Compound  Case  Theory  Remark  Result
Si(100)-(2×1), with one H on each dimer atom, after adding 5.1 HF per nm²  one impact of a neutral 25 eV Ar atom, incident along the normal, on a line that passes 1.55 Å from F 0.4 Å above the top and 1.44 Å from Si 0.5 Å below the top, slab at 0 K, depths below the host's highest atom, negative above it  r2SCAN molecular dynamics  one trajectory, not a mean  kinetic energy of the substrate at t = 32.3 fs 3.77 eV; kinetic energy of the substrate at t = 39.9 fs 4.97 eV; kinetic energy of the substrate at t = 93.1 fs 8.94 eV; kinetic energy of the substrate at t = 201.8 fs 7.67 eV; kinetic energy of the substrate at t = 327.3 fs 8.89 eV; kinetic energy of the substrate at t = 423.6 fs 9.15 eV
one-layer-thick 2D WSe2  one impact of a neutral 35 eV Ar atom, incident along the normal, on a line that passes 0.51 Å from Se at the top and 1.48 Å from W 1.7 Å below the top, slab at 0 K, depths below the host's highest atom, negative above it  r2SCAN molecular dynamics  one trajectory, not a mean  kinetic energy of the substrate at t = 45.1 fs 9.65 eV; kinetic energy of the substrate at t = 55.9 fs 14.26 eV; kinetic energy of the substrate at t = 66.1 fs 15.73 eV; kinetic energy of the substrate at t = 75.8 fs 15.19 eV; kinetic energy of the substrate at t = 85.5 fs 14.10 eV; kinetic energy of the substrate at t = 126.8 fs 7.59 eV
fluorinated monoclinic HfO2(-111) surface with 18.3 F atoms per nm²  one impact of a neutral 25 eV Kr atom, incident along the normal, aimed at a point 0.1 Å from the highest Hf atom, on a line that passes 0.54 Å from F 1.8 Å above the top and 0.10 Å from Hf at the top, slab at 0 K, depths below the host's highest atom, negative above it  r2SCAN molecular dynamics  one trajectory, not a mean  kinetic energy of the substrate at t = 91.4 fs 12.52 eV; kinetic energy of the substrate at t = 125.5 fs 8.23 eV; kinetic energy of the substrate at t = 156.8 fs 7.37 eV; kinetic energy of the substrate at t = 210.2 fs 8.77 eV; kinetic energy of the substrate at t = 237.2 fs 7.65 eV; kinetic energy of the substrate at t = 279.2 fs 8.01 eV
structurally rearranged amorphous Si3N4 surface bearing NH2 and NH groups  one impact of a neutral 5 eV H atom, incident along the normal, aimed at a point 0.1 Å from the highest Si atom, on a line that passes 0.60 Å from H 0.7 Å above the top and 0.66 Å from N at the top, slab at 0 K, depths below the host's highest atom, negative above it  r2SCAN molecular dynamics  one trajectory, not a mean; a learned potential made the glass  kinetic energy of the substrate at t = 12 fs 1.09 eV; kinetic energy of the substrate at t = 15.6 fs 1.76 eV; kinetic energy of the substrate at t = 67.9 fs 0.65 eV; kinetic energy of the substrate at t = 123.2 fs 1.79 eV; kinetic energy of the substrate at t = 165.7 fs 0.92 eV; kinetic energy of the substrate at t = 230 fs 1.16 eV
α-cristobalite SiO2(101), 4.9 ≡Si–OH per nm²  one impact of a neutral 25 eV Ar atom, incident along the normal, aimed at a point 0.1 Å from the highest Si atom, on a line that passes 0.87 Å from O at the top and 1.68 Å from H 0.1 Å above the top, slab at 0 K, depths below the host's highest atom, negative above it  r2SCAN molecular dynamics  the total energy wasn't well conserved; one trajectory, not a mean  kinetic energy of the substrate at t = 297.5 fs 5.19 eV